According to HSE, rhombohedral Ba2HfO6Pb (R32) has a net magnetization of 0.00 μB per atom.

At the r²SCAN level, NiAs-type barium oxide shows an average volume per atom of 20.6 Å³/atom.

According to the RPA on formation and cohesion (on PBEsol's orbitals), tetragonal AgTi2 (I4/mmm) has an atomisation energy per atom within the random phase approximation (RPA) of 3.89 eV per atom.

At the r²SCAN level, Ti2TcZn (Fm-3m) shows an E_f of -0.40 eV per atom.

According to HSEsol, AgSi2BP4 (I-42m) has a calculated electronic band gap of 1.48 eV.

At the r²SCAN level, trigonal Hf2LiPTe2 (P-3m1) shows an E_f of -1.19 eV per atom.

According to r²SCAN+U, rhombohedral Ac2CuFeO6 (R-3) has a crystal density of 9.04 g/cm3 and a decomposition energy (negative if stable) of -8 meV per atom.

At the r²SCAN+rVV10 level, cubic Mg3NSb (Pm-3m) shows an average volume per atom of 16.3 Å³/atom.